Formula; Space group; Case; Functional; Remark; Result
vacant O site in amorphous InGaZnO4; -; averaged over 5 sites whose O site has 3 In and 1 Ga neighbours; hybrid DFT (HSE06); "a learned potential made the glass; not checked against measurements"; lowest vacancy hopping barrier for a single hop in the +2 charge state 0.43 eV
gaseous MoO3; -; name: molybdenum trioxide; ωB97X-D3(BJ); -; "Mo–O interatomic distance (central atom to ligand) 1.689 Å; ∠O–Mo–O 112 deg"
a-GaZnO (Ga:Zn = 5:1); -; O atom (bonded to 3 Ga at 1.84 to 1.89 Å), undefected host, quenched structure no. 1; r2SCAN with semicore states; "such values missed their lab check; a learned potential made the glass"; ¹⁷O quadrupolar coupling constant C_Q 5.08 MHz
RhCl(PF3)2(ads) → Rh(PF3)2(ads) + Cl(ads) on Rh(111) at a H precoverage of 5.1 nm⁻²; -; surface cell area 1.57 nm²; harmonic transition-state theory on r2SCAN+rVV10//rev-vdW-DF2; "the same calculation in rev-vdW-DF2 missed its lab check on clean surfaces' barriers; the slab's lower magnetic state isn't used; may be too fast, as any rise to the separated fragments isn't counted"; log10 γ (reaction probability per gas-phase collision with the surface, no blocking by the layer, 300 °C) 0.0
isolated neutral In–Sb atom pair; -; zero of energy at infinitely separated atoms, lowest electronic state obtained; scalar-relativistic ωB97M-V; not checked against measurements; "interatomic potential energy U(r) at r = 2.4 Å -0.889 eV; interatomic potential energy U(r) at r = 2.6 Å -1.332 eV"
amorphous TiO2 with 4.1 OH per nm²; -; "reaction O-H* + Hf(NMe2)4 → O-Hf(NMe2)3* + HNMe2 (Hf(NMe2)4 = tetrakis(dimethylamido)hafnium) at a full inhibitor layer of acetic acid (bound by AcOH + OH* → C2H3O2* + H2O; 4.1 per nm²), less one molecule per cell,, 1.46 nm² cell, gas at 10 Pa"; transition-state theory on r2SCAN+rVV10; "not checked against measurements; from a constrained structure, not a true saddle; one patch of a glass that a learned potential made; with estimated vibrations"; "log10(r_net / s⁻¹) per site at 150 °C, competing reactions neglected 4.1; log10(r_net / s⁻¹) per site at 250 °C, competing reactions neglected 4.1; log10(r_net / s⁻¹) per site at 350 °C, competing reactions neglected 3.3"
gas-phase reaction SnH3(NHtBu) → SnH3(NH2) + Me2C=CH2; -; -; ωB97M-V//PBE0-D3(BJ); not checked against measurements; "ΔH^‡(298 K), single step 273.6 kJ/mol; one-step Gibbs energy of the transition state relative to the reactants at 298 K and 1 bar 273 kJ/mol; one-step Gibbs energy of the transition state relative to the reactants at 500 K and 1 bar 273 kJ/mol; one-step Gibbs energy of the transition state relative to the reactants at 700 K and 1 bar 272 kJ/mol"
amorphous indium gallium zinc oxide (In:Ga:Zn = 4:1:1 in atomic ratio) with interstitial hydrogen; -; 174-atom cell, configuration 7, Fermi energy at the conduction band edge, ½H2 reference; DFT (r2SCAN); "a learned potential made the glass; not checked against measurements; includes a lasting rearrangement of the glass"; E_form at the most stable site (OH beside 2 trapped e⁻, q = -1) 0.40 eV
reaction cymene* + O* → cyclo[C(CH(CH3)2)CHCHC(CH2)CHCH]* + OH* on Ru(0001); -; cymene: p-cymene; optB88-vdW//rev-vdW-DF2; not checked against measurements; ΔE_rxn (species adsorbed separately) 0.18 eV
the gas-phase reaction V(OMe)4 + NH3 → V(NH2)(OMe)3 + MeOH; -; -; transition-state theory on CCSD(T)//PBE0-D3(BJ); "not checked against measurements; the barrier from the reactants' complex may be much higher"; "log10 of the pseudo-first-order rate constant in s⁻¹ at 100 Pa of co-reactant and 200 °C -3.7; log10 of the pseudo-first-order rate constant in s⁻¹ at 100 Pa of co-reactant and 300 °C -2.6; log10 of the pseudo-first-order rate constant in s⁻¹ at 100 Pa of co-reactant and 400 °C -1.8"
a-Al2O3 with F coverage of 7.2 nm⁻²; -; "F atom (bonded to Si, and to Al of the surface; F-Si 1.73 Å, F-surface Al 1.98 Å) of intact adsorbed SiF4, 0.90 nm⁻² coverage"; r2SCAN ΔSCF on r2SCAN+rVV10 geometries; "its lab check passed, but had no case like this; one small patch, and a learned potential made the glass; the surface is metastable, as it has a lower form; at best metastable, as a reacted form is lower; a bond of the surface opens"; F 1s BE (vs. E_vac of the adsorbate-free surface, one-point calibration to experiment) 693.42 eV
ZrRhSn; P-62c; r2SCAN structure; PBEsol + Boltzmann transport with a constant mean free path; not checked against measurements; "orbital magnetoresistance with the field perpendicular to the current (three-axis average, field × mean free path = 100 T nm) 1.2 %; orbital magnetoresistance with the field perpendicular to the current (three-axis average, field × mean free path = 1000 T nm) 48 %; longitudinal Lorentz-force magnetoresistance Δρ/ρ_0 (three-axis mean, B × mean free path = 100 T nm) 0.69 %; longitudinal Lorentz-force magnetoresistance Δρ/ρ_0 (three-axis mean, B × mean free path = 1000 T nm) 29 %"